Simulation summary

| compound | space group | system | method | average outward displacement of the defect's nearest neighbors [Å] | displacement d_max of the most displaced host atom [Å] |
|---|---|---|---|---|---|
| LiSc2NbO6 | R3 | neutral Sc vacancy (site 2 of 2), 40-atom cell | HSE06 hybrid DFT | 0.196 | 0.747 |
| yttrium hafnium nitride Y2HfN3 | I4/mmm, tetragonal | neutral Hf-on-Y antisite defect (Hf(Y)), supercell of 30 atoms | r2SCAN meta-GGA | -0.106 | 0.135 |
| strontium tantalum titanium oxide Sr4TaTi3O12 | Im-3m, cubic | neutral Sr monovacancy (V(Sr)), supercell of 40 atoms | r2SCAN meta-GGA | 0.083 | 0.091 |
| La5Ag2In | I4/mcm | neutral In vacancy, 32-atom cell | r2SCAN meta-GGA | -0.224 | 1.215 |
| strontium palladium silicide Sr3Pd7Si2 | C2/m, monoclinic | neutral Pd monovacancy (V(Pd)) (6-fold site), supercell of 36 atoms | DFT (PBEsol) | 0.020 | 0.034 |
| Pd4Zn2GaSn intermetallic | P4/mmm, tetragonal | neutral Sn-on-Pd antisite defect (Sn(Pd)), supercell of 32 atoms | r2SCAN meta-GGA | 0.060 | 0.235 |
| tin mercury selenide SnHgSe2 | R3m, rhombohedral | neutral Sn-on-Hg antisite defect (Sn(Hg)), supercell of 28 atoms | r2SCAN+D3(BJ) | 0.308 | 2.381 |
| zirconium titanium niobium nitride Zr2TiNb3N6 | P3m1, trigonal | neutral Ti-on-Nb antisite defect (Ti(Nb)) (site 2 of 3), supercell of 48 atoms | r2SCAN meta-GGA | -0.014 | 0.030 |